Computed values

Task: estimate the r2SCAN meta-GGA result for B1 ScSe.
Answer: density of states within about 0.4 eV of the Fermi energy 0.620 states/eV per atom

Q: What does r2SCAN+rVV10 give for a chromium atom occupying a ruthenium lattice site in Ru$_{2}$B$_{3}$ (P6$_{3}$/mmc, hexagonal) (1 in 16)?
A: The density of states within about 0.4 eV of the Fermi energy is 0.212 states/eV per atom.